Computed values

Formula	System	Method	Remark	Result
am-SiO2 with a surface OH concentration of 4.1 per nm²	N atom (in C16H41HfN4; bonded to 2 C and Hf; N-C 1.45 to 1.46 Å, N-Hf 2.08 Å; one of 2 alike) of reacted Hf(NEt2)4 (turned into C16H41HfN4 (with H from the slab, on O)), θ = 0.34 nm⁻²	PBEsol ΔSCF on r²SCAN+rVV10 geometries	its lab check passed, but had no case like this; one small patch, and a learned potential made the glass; the surface is metastable, as it has a lower form; other products may be lower	nitrogen 1s ionisation energy referred to the adsorbate-free surface's vacuum level after calibration against a single measured line 402.57 eV
amorphous Si3N4 (NH2: 4.3 nm⁻², NH: 4.3 nm⁻²)	surface N atom (bonded to 3 H and Si; donating 2 H bonds to Cl, donating an H bond to N; 0.9 Å below the adsorbate-free surface's top heavy atom) beside intact adsorbed TaCl5, θ = 0.86 nm⁻²	PBEsol ΔSCF on r²SCAN+rVV10 geometries	its lab check passed, but had no case like this; one small patch, and a learned potential made the glass; the surface is metastable, as it has a lower form; a bond of the surface opens	nitrogen 1s ionisation energy referred to the adsorbate-free surface's vacuum level after calibration against a single measured line 403.64 eV; N 1s BE shift from the substrate signal 2.48 eV